OH-terminated amorphous SiO<sub>2</sub> (4.1 OH nm⁻²), reaction O-H* + RuO4 → O-RuO3(OH)* at a full inhibitor layer of butyltrihydroxysilane (bound by Si(nBu)(OH)3 + H* → SiC4H11O2* + H2O; 2.8 per nm²), 1.45 nm² cell, gas at 10 Pa by transition-state theory on HSE06-D3(BJ)//r2SCAN+rVV10 (remark: not checked against measurements; one patch of a glass that a learned potential made; the product can fall back, so it assumes a further step that takes 1 s; the slab has a lower form; with estimated vibrations) → log10(net TOF / s⁻¹) at 150 °C, without competing reactions -25.2, log10(net TOF / s⁻¹) at 250 °C, without competing reactions -22.7, log10(net TOF / s⁻¹) at 350 °C, without competing reactions -21.0